Relaxed structures from a DFT study of Cu on Ga's site at the Ga core of the Lomer edge dislocation in GaAs (F-43m)

They can include metastable forms and reference structures, such as a clean host or a free molecule. Learned potentials proposed many of the starting structures, and made any amorphous part.

The defect in the dipole's cell (As280CuGa279, charge +2), relaxed in r2SCAN:
560
Lattice="19.9079 -20.1493 -2.0116 19.9108 20.1493 1.9971 0 0 16.0337" pbc="T T T"
Ga 19.946 -18 -0.007
As 22.04 -16.559 -0.008
As 18.072 -16.507 -0.008
Ga 24.435 -12.279 -0.009
Ga 20.443 -12.244 -0.01
Ga 16.551 -12.139 -0.007
Ga 12.637 -11.975 -0.007
As 26.514 -10.882 -0.01
As 22.457 -10.81 -0.01
As 10.62 -10.668 -0.008
As 14.643 -10.674 -0.007
As 18.534 -10.747 -0.01
Ga 8.64 -6.659 -0.016
Ga 12.609 -6.671 -0.011
Ga 16.518 -6.562 -0.009
Ga 20.386 -6.48 -0.007
Ga 24.39 -6.469 -0.01
Ga 28.476 -6.378 -0.01
Ga 32.583 -6.38 -0.011
As 10.637 -5.338 -0.014
As 6.719 -5.231 0.011
As 14.516 -5.224 0.003
As 18.374 -5.039 -0.004
As 22.331 -5.028 -0.008
As 26.366 -4.975 -0.01
As 34.693 -4.977 -0.012
As 30.53 -4.855 -0.011
Ga 5.528 -0.818 0.01
Ga 15.704 -0.826 0
Ga 1.527 -0.742 0.001
Ga 19.711 -0.745 -0.006
Ga 23.742 -0.699 -0.009
Ga 37.318 -0.698 -0.013
Ga 27.829 -0.62 -0.01
Ga 33.232 -0.619 -0.012
Ga 9.403 -1.171 0.064
Ga 11.83 -1.213 0.091
As 19.548 -19.401 1.997
Ga 18.292 -15.092 1.997
Ga 22.256 -15.135 1.995
As 20.328 -13.667 1.995
As 24.345 -13.731 1.995
As 16.478 -13.513 1.998
Ga 18.541 -9.358 1.996
Ga 22.464 -9.367 1.995
Ga 26.507 -9.392 1.995
Ga 10.62 -9.328 1.996
Ga 14.636 -9.328 1.995
As 8.617 -8.003 1.991
As 12.629 -8.01 1.996
As 16.586 -7.929 1.997
As 20.481 -7.9 1.997
As 24.471 -7.928 1.995
As 28.517 -7.876 1.994
Ga 10.61 -4.026 2.005
Ga 6.827 -3.857 2.008
Ga 14.403 -3.859 2.002
Ga 18.179 -3.627 1.998
Ga 22.146 -3.598 1.996
Ga 26.232 -3.52 1.994
Ga 34.827 -3.522 1.992
Ga 30.531 -3.362 1.993
As 8.783 -2.516 2.009
As 12.443 -2.523 2.044
As 5.104 -2.213 2.007
As 16.125 -2.213 2.004
As 20.062 -2.147 1.998
As 24.07 -2.116 1.996
As 36.987 -2.117 1.991
As 28.231 -2.022 1.994
As 32.828 -2.022 1.992
Ga 8.178 1.931 2.016
Ga 13.044 1.924 2.016
Ga 4.048 2.106 2.007
Ga 17.187 2.098 2.002
Ga 21.201 2.146 1.997
Ga 25.137 2.207 1.996
Ga 35.923 2.209 1.99
Ga 28.797 2.685 1.993
Ga 32.263 2.685 1.992
As 10.613 3.111 2.005
As 6.236 3.477 2.004
As 14.995 3.463 2.004
As 19.104 3.582 1.999
As 23.076 3.64 1.997
As 26.775 3.937 1.994
As 34.284 3.937 1.992
As 30.53 4.283 1.992
Ga 8.602 7.725 2.003
Ga 12.632 7.719 2
Ga 16.701 7.852 1.997
Ga 20.7 7.894 1.996
Ga 24.598 8.009 1.993
Ga 28.516 8.173 1.991
As 10.619 9.243 2.001
As 14.629 9.259 1.999
As 18.682 9.323 1.997
As 22.609 9.393 1.995
As 26.508 9.475 1.992
Ga 24.628 13.577 1.997
Ga 16.759 13.675 1.999
Ga 20.76 13.663 1.999
As 18.817 15.118 1.999
As 22.776 15.105 2
Ga 19.946 -18 4
As 22.039 -16.558 4
As 18.072 -16.507 4.001
Ga 24.435 -12.279 3.999
Ga 20.444 -12.246 4
Ga 16.55 -12.137 4.001
Ga 12.636 -11.973 4.002
As 26.514 -10.882 3.999
As 22.457 -10.811 4
As 10.619 -10.666 4.002
As 14.641 -10.67 4.001
As 18.535 -10.749 4.001
Ga 8.626 -6.675 4.003
Ga 12.606 -6.672 4.001
Ga 16.513 -6.563 4.001
Ga 20.383 -6.477 4
Ga 24.389 -6.469 3.999
Ga 28.475 -6.378 3.998
Ga 32.583 -6.38 3.997
As 10.615 -5.37 4.002
As 6.72 -5.226 4.005
As 14.514 -5.225 4.002
As 18.369 -5.037 4.001
As 22.33 -5.027 4
As 26.365 -4.975 3.998
As 34.692 -4.977 3.997
As 30.529 -4.855 3.998
Ga 9.392 -1.223 4.005
Ga 11.825 -1.217 4.006
Ga 5.538 -0.814 4.007
Ga 15.688 -0.817 4.004
Ga 1.529 -0.741 4.008
Ga 19.706 -0.743 4.001
Ga 23.74 -0.698 4
Ga 37.318 -0.698 3.995
Ga 27.829 -0.62 3.998
Ga 33.232 -0.619 3.996
As 7.738 0.534 4.006
As 13.486 0.532 4.008
As 3.666 0.701 4.008
As 17.564 0.695 4.003
As 21.597 0.747 4.001
As 25.632 0.82 4
As 35.428 0.821 3.994
As 29.287 1.348 3.997
As 31.773 1.348 3.996
Ga 10.613 4.644 4.006
Ga 6.401 4.923 4.006
Ga 14.825 4.913 4.006
Ga 18.888 5.005 4.003
Ga 22.857 5.055 4.001
Ga 26.685 5.309 3.997
Ga 34.376 5.31 3.995
Ga 30.531 5.581 3.996
As 8.581 6.218 4.006
As 12.65 6.213 4.005
As 16.795 6.403 4.006
As 20.817 6.474 4.002
As 24.671 6.636 3.999
As 28.521 6.842 3.996
As 32.539 6.843 3.995
Ga 10.62 10.748 4.005
Ga 14.64 10.751 4.005
Ga 18.677 10.768 4.005
Ga 22.604 10.783 4.001
Ga 26.518 10.825 3.991
As 16.675 12.214 4.004
As 20.662 12.239 4.003
As 24.559 12.213 4.002
As 12.632 12.271 4.005
Ga 19.002 16.55 4.003
Ga 22.964 16.52 4.003
As 21.083 18.001 4.002
As 19.548 -19.4 6.005
Ga 18.293 -15.092 6.004
Ga 22.257 -15.135 6.004
As 20.328 -13.667 6.005
As 24.346 -13.733 6.003
As 16.478 -13.513 6.006
Ga 18.541 -9.359 6.006
Ga 22.464 -9.367 6.004
Ga 26.507 -9.392 6.003
Ga 10.62 -9.328 6.008
Ga 14.636 -9.329 6.007
As 8.616 -8.005 6.014
As 12.629 -8.011 6.006
As 16.586 -7.93 6.006
As 20.48 -7.9 6.004
As 24.472 -7.929 6.003
As 28.517 -7.876 6.003
Ga 10.61 -4.027 5.998
Ga 6.827 -3.858 6.002
Ga 14.403 -3.86 6.002
Ga 18.178 -3.627 6.004
Ga 22.146 -3.597 6.004
Ga 26.232 -3.52 6.002
Ga 34.827 -3.521 6.001
Ga 30.531 -3.362 6.002
As 8.782 -2.516 5.999
As 12.443 -2.524 5.968
As 5.104 -2.213 6.006
As 16.125 -2.213 6.003
As 20.062 -2.147 6.004
As 24.07 -2.117 6.003
As 36.987 -2.117 5.999
As 28.231 -2.022 6.002
As 32.828 -2.022 6
Ga 8.178 1.931 5.997
Ga 13.042 1.922 5.999
Ga 4.048 2.107 6.008
Ga 17.186 2.097 6.004
Ga 21.201 2.146 6.004
Ga 25.137 2.207 6.004
Ga 35.923 2.209 5.998
Ga 28.797 2.685 6.001
Ga 32.263 2.685 6
As 10.613 3.111 6.007
As 6.235 3.478 6.008
As 14.994 3.461 6.01
As 19.104 3.582 6.007
As 23.076 3.64 6.005
As 26.775 3.937 6.002
As 34.284 3.938 6
As 30.53 4.283 6
Ga 8.602 7.725 6.009
Ga 12.632 7.719 6.01
Ga 16.701 7.852 6.014
Ga 20.7 7.893 6.008
Ga 24.602 8.015 6.002
Ga 28.515 8.175 6
As 10.619 9.243 6.01
As 14.629 9.259 6.01
As 18.683 9.322 6.012
As 22.609 9.393 6.006
As 26.513 9.485 6.001
Ga 24.633 13.584 6.004
Ga 16.759 13.675 6.008
Ga 20.761 13.665 6.006
As 18.817 15.118 6.006
As 22.775 15.107 6.005
Ga 9.404 -1.17 7.944
Ga 11.83 -1.221 7.921
Ga 19.948 -18 8.008
As 22.043 -16.56 8.008
As 18.074 -16.507 8.009
Ga 24.436 -12.281 8.008
Ga 20.443 -12.245 8.01
Ga 16.552 -12.139 8.01
Ga 12.636 -11.975 8.011
As 26.515 -10.883 8.007
As 22.458 -10.811 8.008
As 10.62 -10.667 8.013
As 14.643 -10.674 8.01
As 18.535 -10.747 8.013
Ga 8.638 -6.663 8.02
Ga 12.61 -6.672 8.012
Ga 16.518 -6.564 8.01
Ga 20.386 -6.479 8.008
Ga 24.39 -6.469 8.007
Ga 28.475 -6.378 8.006
Ga 32.583 -6.38 8.006
As 10.633 -5.344 8.015
As 6.719 -5.231 8
As 14.517 -5.227 8
As 18.373 -5.039 8.007
As 22.331 -5.028 8.008
As 26.365 -4.975 8.007
As 34.692 -4.977 8.005
As 30.529 -4.855 8.006
Ga 5.529 -0.818 8.004
Ga 15.704 -0.828 8.008
Ga 1.527 -0.742 8.014
Ga 19.71 -0.745 8.008
Ga 23.742 -0.699 8.008
Ga 37.318 -0.698 8.003
Ga 27.829 -0.62 8.006
Ga 33.232 -0.619 8.004
As 7.724 0.546 8
As 13.5 0.523 7.998
As 3.665 0.702 8.013
As 17.57 0.695 8.007
As 21.599 0.747 8.008
As 25.632 0.82 8.008
As 35.428 0.822 8.002
As 29.287 1.348 8.005
As 31.773 1.348 8.004
Ga 10.613 4.646 8.004
Ga 6.403 4.921 8.011
Ga 14.814 4.886 8.022
Ga 18.883 5 8.013
Ga 22.855 5.054 8.008
Ga 26.684 5.309 8.006
Ga 34.376 5.31 8.004
Ga 30.53 5.581 8.004
As 8.581 6.218 8.013
As 12.65 6.208 8.015
As 16.785 6.387 8.023
As 20.813 6.471 8.013
As 24.67 6.637 8.006
As 28.52 6.843 8.005
As 32.539 6.843 8.003
Ga 10.62 10.748 8.014
Ga 14.639 10.751 8.014
Ga 18.679 10.772 8.014
Ga 22.605 10.785 8.01
Ga 26.517 10.824 8.011
As 16.675 12.214 8.013
As 20.663 12.241 8.011
As 24.56 12.214 8.006
As 12.632 12.271 8.013
Ga 22.964 16.52 8.008
Ga 19.002 16.55 8.01
As 21.083 18.002 8.008
As 8.798 -2.551 9.917
As 12.442 -2.46 9.92
As 19.547 -19.399 10.014
Ga 18.294 -15.092 10.013
Ga 22.259 -15.137 10.013
As 20.33 -13.668 10.013
As 24.349 -13.736 10.012
As 16.479 -13.514 10.014
Ga 18.536 -9.353 10.017
Ga 22.464 -9.367 10.012
Ga 26.507 -9.392 10.011
Ga 10.624 -9.329 10.018
Ga 14.639 -9.331 10.013
As 8.614 -8.012 10.016
As 12.634 -8.013 10.015
As 16.581 -7.92 10.02
As 20.48 -7.899 10.013
As 24.471 -7.929 10.011
As 28.516 -7.876 10.011
Ga 10.646 -4.034 10.046
Ga 6.8 -3.885 10.005
Ga 14.385 -3.84 9.984
Ga 18.184 -3.634 10.012
Ga 22.147 -3.599 10.012
Ga 26.232 -3.521 10.011
Ga 34.827 -3.522 10.009
Ga 30.531 -3.362 10.01
As 5.104 -2.213 10.01
As 16.136 -2.217 10.011
As 20.063 -2.149 10.012
As 24.07 -2.117 10.012
As 36.988 -2.117 10.007
As 28.231 -2.022 10.011
As 32.828 -2.022 10.009
Ga 13.006 1.847 10.017
Ga 8.206 1.947 9.972
Ga 4.054 2.107 10.011
Ga 17.18 2.085 10.014
Ga 21.199 2.143 10.012
Ga 25.136 2.206 10.012
Ga 35.924 2.209 10.006
Ga 28.797 2.685 10.009
Ga 32.263 2.685 10.008
As 10.611 3.112 10.011
As 14.971 3.417 10.035
As 6.245 3.476 10.017
As 19.098 3.576 10.017
As 23.074 3.639 10.013
As 26.774 3.937 10.01
As 34.285 3.937 10.008
As 30.529 4.283 10.008
Ga 8.603 7.724 10.017
Ga 12.631 7.716 10.019
Ga 16.701 7.852 10.02
Ga 20.699 7.894 10.016
Ga 24.597 8.009 10.011
Ga 28.515 8.174 10.01
As 10.619 9.242 10.018
As 14.628 9.257 10.018
As 18.682 9.323 10.018
As 22.608 9.393 10.014
As 26.508 9.475 10.011
Ga 24.629 13.578 10.01
Ga 16.759 13.675 10.016
Ga 20.761 13.665 10.014
As 18.817 15.118 10.014
As 22.776 15.106 10.011
Ga 19.948 -18 12.019
As 22.044 -16.56 12.017
As 18.074 -16.507 12.017
Ga 24.436 -12.281 12.016
Ga 20.444 -12.246 12.017
Ga 16.551 -12.139 12.018
Ga 12.638 -11.976 12.019
As 26.515 -10.883 12.015
As 22.458 -10.811 12.016
As 10.62 -10.671 12.019
As 14.643 -10.673 12.018
As 18.535 -10.749 12.018
Ga 8.624 -6.678 12.02
Ga 12.636 -6.676 12.018
Ga 16.495 -6.539 12.018
Ga 20.383 -6.479 12.017
Ga 24.389 -6.47 12.015
Ga 28.475 -6.378 12.015
Ga 32.583 -6.38 12.014
As 10.634 -5.378 12.018
As 6.724 -5.223 12.022
As 14.501 -5.178 12.018
As 18.37 -5.038 12.018
As 22.329 -5.028 12.017
As 26.365 -4.975 12.015
As 34.693 -4.977 12.013
As 30.529 -4.855 12.014
Cu 12.389 -1.619 12.021
Ga 8.827 -1.462 12.019
Ga 5.484 -0.833 12.024
Ga 15.702 -0.846 12.021
Ga 19.709 -0.751 12.018
Ga 1.52 -0.747 12.025
Ga 23.74 -0.7 12.016
Ga 37.317 -0.699 12.011
Ga 27.829 -0.62 12.015
Ga 33.231 -0.619 12.013
As 13.46 0.44 12.031
As 7.719 0.617 12.023
As 3.654 0.715 12.024
As 17.567 0.689 12.02
As 21.595 0.746 12.017
As 25.63 0.82 12.016
As 35.428 0.822 12.011
As 29.286 1.348 12.013
As 31.772 1.348 12.013
Ga 10.609 4.64 12.023
Ga 6.407 4.92 12.023
Ga 14.816 4.886 12.022
Ga 18.882 5 12.02
Ga 22.854 5.053 12.017
Ga 26.683 5.307 12.014
Ga 34.377 5.309 12.012
Ga 30.531 5.58 12.013
As 8.583 6.218 12.023
As 12.648 6.204 12.022
As 16.785 6.389 12.022
As 20.812 6.47 12.019
As 24.669 6.634 12.015
As 28.52 6.84 12.013
As 32.54 6.841 12.012
Ga 10.619 10.748 12.022
Ga 14.639 10.751 12.021
Ga 18.679 10.772 12.021
Ga 22.605 10.785 12.018
Ga 26.514 10.819 12.015
As 16.675 12.214 12.02
As 20.664 12.242 12.019
As 24.561 12.215 12.017
As 12.632 12.271 12.021
Ga 19.001 16.548 12.019
Ga 22.959 16.513 12.015
As 21.084 18.001 12.016
As 19.548 -19.4 14.023
Ga 18.293 -15.092 14.022
Ga 22.257 -15.136 14.022
As 20.329 -13.668 14.021
As 24.346 -13.733 14.02
As 16.479 -13.514 14.023
Ga 18.536 -9.353 14.019
Ga 22.464 -9.367 14.02
Ga 26.506 -9.392 14.02
Ga 10.624 -9.33 14.021
Ga 14.639 -9.331 14.023
As 8.614 -8.011 14.025
As 12.634 -8.013 14.022
As 16.581 -7.92 14.017
As 20.48 -7.899 14.021
As 24.471 -7.929 14.02
As 28.516 -7.876 14.019
Ga 10.649 -4.027 13.983
Ga 6.8 -3.885 14.039
Ga 14.388 -3.838 14.05
Ga 18.186 -3.635 14.024
Ga 22.147 -3.599 14.021
Ga 26.233 -3.521 14.019
Ga 34.827 -3.522 14.018
Ga 30.531 -3.362 14.018
As 5.104 -2.214 14.037
As 16.139 -2.216 14.031
As 20.064 -2.149 14.023
As 24.07 -2.117 14.021
As 36.988 -2.117 14.016
As 28.232 -2.022 14.019
As 32.829 -2.022 14.017
Ga 13.012 1.854 14.035
Ga 4.055 2.108 14.037
Ga 17.181 2.086 14.025
Ga 21.199 2.143 14.022
Ga 25.136 2.206 14.021
Ga 35.924 2.208 14.015
Ga 28.797 2.684 14.018
Ga 32.263 2.685 14.017
As 10.613 3.113 14.035
As 14.974 3.422 14.014
As 6.246 3.476 14.029
As 19.098 3.576 14.022
As 23.073 3.638 14.021
As 26.774 3.936 14.018
As 34.285 3.937 14.016
As 30.529 4.282 14.017
Ga 8.603 7.724 14.028
Ga 12.631 7.716 14.025
Ga 16.701 7.852 14.024
Ga 20.699 7.893 14.023
Ga 24.598 8.009 14.019
Ga 28.515 8.172 14.018
As 10.619 9.242 14.026
As 14.628 9.258 14.025
As 18.682 9.323 14.024
As 22.608 9.392 14.021
As 26.509 9.476 14.019
Ga 24.63 13.581 14.02
Ga 16.758 13.675 14.024
Ga 20.76 13.664 14.023
As 18.818 15.118 14.023
As 22.776 15.107 14.022
As 8.798 -2.549 14.123
As 12.446 -2.452 14.129
Ga 8.206 1.946 14.074
As 7.724 0.546 16.046
As 3.665 0.702 16.036
As 17.571 0.695 16.032
As 21.599 0.747 16.027
As 25.632 0.82 16.025
As 35.428 0.822 16.02
As 29.287 1.348 16.022
As 31.773 1.348 16.021
Ga 10.613 4.646 16.041
Ga 6.403 4.921 16.035
Ga 14.815 4.889 16.025
Ga 18.883 5 16.027
Ga 22.854 5.053 16.025
Ga 26.683 5.307 16.023
Ga 34.376 5.309 16.021
Ga 30.531 5.58 16.021
As 8.581 6.218 16.033
As 12.65 6.209 16.03
As 16.786 6.39 16.023
As 20.813 6.47 16.026
As 24.669 6.633 16.023
As 28.52 6.84 16.022
As 32.539 6.841 16.02
Ga 10.62 10.748 16.03
Ga 14.639 10.751 16.028
Ga 18.678 10.771 16.028
Ga 22.605 10.784 16.024
Ga 26.514 10.819 16.023
As 16.675 12.214 16.028
As 20.664 12.241 16.027
As 24.561 12.215 16.024
As 12.632 12.271 16.03
Ga 19.001 16.548 16.028
Ga 22.959 16.513 16.029
As 21.084 18.001 16.028
As 13.502 0.527 16.054
